WC-type niobium nitride(11-20) surface, 5.9 Å film; PET-MAD-S 1.6 (machine-learned potential); surface energy 3.23 J/m2
TiPBr (P3m1); r2SCAN+D3(BJ) (remark: doubtful); mean electron mass 1.12 m_e
L11 NiCu(11-20) surface (R-3m), 3.7 Å film; PBEsol; work function 4.55 eV
ZrNb2CN2(010) surface (Immm), 4.5 Å film; PBEsol; calculated band gap 0.00 eV
K2NaCl3 (I4/mmm); PET-OMat-S (machine-learned potential); volume 29.7 Å³/atom
Ba4Zr2SnPbO12 (I4/mmm); PBE; bulk modulus 134 GPa
SiGe3N4O2 (P1); PBEsol; lattice constant a 5.058 Å; lattice constant b 5.430 Å; lattice constant c 5.435 Å
InAl2N3 (Cm); HSE06; calculated widest gap near the Fermi level 2.841 eV; calculated gap between filled and empty levels 2.841 eV